DFT results

## AlNb<sub>2</sub>Hf (P4/mmm), using the TaNb<sub>2</sub>Al cell parameters
WC results
density of states within about 0.2 eV of the Fermi energy: 0.895 states/eV per atom
mean magnitude of the group velocity on the Fermi surface: 3.262 10⁵ m/s

## WNbSSe<sub>3</sub> (P3m1), pressure: 4 GPa
r2SCAN+D3(BJ) results
density of states within about 0.2 eV of the Fermi energy: 0.439 states/eV per atom

## YCaC<sub>4</sub> (Cmmm)
HISS results
density of states within about 0.2 eV of the Fermi energy: 0.125 states/eV per atom

## Nb4ZnGeC2 (P-6m2), on the lattice of Nb4AlGeC2
rSCAN results
density of states within about 0.2 eV of the Fermi energy: 0.420 states/eV per atom